{"compound": "melt-quenched amorphous In35.1Mg6.2O58.8", "method": "r²SCAN+rVV10", "remark": "a learned potential made the glass", "specific mass [g cm⁻³]": 6.42}
{"compound": "melt-quenched amorphous Hf23Al16.6O39.2N21.1", "method": "r²SCAN+rVV10", "remark": "a learned potential made the glass", "specific mass [g cm⁻³]": 7.55}
{"compound": "melt-quenched amorphous La18.6Zr15.3Ge2.6O63.6", "method": "r²SCAN+rVV10", "remark": "a learned potential made the glass", "specific mass [g cm⁻³]": 5.78}
{"compound": "melt-quenched amorphous Si26.2Ca10.7O63.1", "method": "r²SCAN+rVV10", "remark": "a learned potential made the glass", "gravimetric density [g cm⁻³]": 2.577, "Young's modulus of elasticity [GPa]": 64.020, "average number of nearest neighbors per cation": 4.605, "avg. bond length [Å]": 1.927, "formation energy E_f [eV atom⁻¹]": -3.082}